Simulation summary

With HSE03, we obtain for In1 La1 S2 [R-3m] an electron effective mass of 1.13 m_e.
With vdW-DF, we obtain for F6 Ga1 Nb1 [Fm-3m] an electron effective mass of 4.10 m_e.
With SCAN, we obtain for SnGeSi2O8 [Cmmm] an electron effective mass of 0.32 m_e.
Calculations on Cl4 Cu2 Zn1 [I-42m] with SCAN+rVV10 yield an electron effective mass of 0.34 m_e.
Calculations on Cu2 Se1 Si1 Te2 [Cmc2₁] with BEEF-vdW (remark: doubtful) yield an electron effective mass of 0.45 m_e.
With HISS, we obtain for Cd3 Se3 Te2 Zn2 [Cm] an electron effective mass of 0.13 m_e.
With DFT-r2SCAN, we obtain for MnHfF6 [R-3] (remark: doubtful) an electron effective mass of 1.81 m_e.
Calculations on As1 Ga6 N5 [P31m] with r2SCAN+D3(BJ) yield an electron effective mass of 0.15 m_e.
Calculations on Ge1 I6 Sr2 [R-3m] with HSE06+D3(BJ) yield an electron effective mass of 0.37 m_e.
Calculations on Bi1 Cs3 O9 Ta2 [P-3m1] with DFT-PBEsol yield an electron effective mass of 0.43 m_e.
Calculations on aluminum orthoniobate [F-43m] with DFT-PBEsol yield an electron effective mass of 2.28 m_e.
Calculations on CsRbAuBr [F-43m] with DFT-PBEsol yield an electron effective mass of 0.41 m_e.
Calculations on Be4 Cd1 Te5 [I-4m2] with DFT (LDA) yield an electron effective mass of 0.37 m_e.
With DFT-PBEsol, we obtain for Ba3MgCd2O6 [C2] an electron effective mass of 0.43 m_e.
Calculations on H5 Ir1 Sr2 [I4mm] with HSE12s yield an electron effective mass of 0.57 m_e.
With DFT-PBEsol, we obtain for Ag2 Cl6 K1 Sb1 [R-3] an electron effective mass of 0.88 m_e.
With DFT (LDA), we obtain for K2 Se1 Sn1 Te1 [P2₁/m] an electron effective mass of 0.31 m_e.
With MS0, we obtain for Mg2 Pb2 Se3 Te1 [Cm] an electron effective mass of 0.30 m_e.
Calculations on Ag1 Cs1 O2 [C2/c] with AM05 (remark: doubtful) yield an electron effective mass of 2.22 m_e.
With DFT-r2SCAN, we obtain for Si3Ge3N8 [R-3m] an electron effective mass of 0.37 m_e.
Calculations on PtSeSO8 [Cm] with rVV10 (remark: doubtful: it relaxed to a cell whose proportions differ from the given one's by over 8%) yield an electron effective mass of 2.04 m_e.
Calculations on Ca2TiSnO6 [Fm-3m] with HISS (remark: doubtful) yield an electron effective mass of 2.01 m_e.
With DFT-PBEsol, we obtain for Cd1 Mg2 S4 Sn1 [R3m] an electron effective mass of 0.30 m_e.
With DFT (LDA), we obtain for Cs3KS2 [P-4m2] an electron effective mass of 0.34 m_e.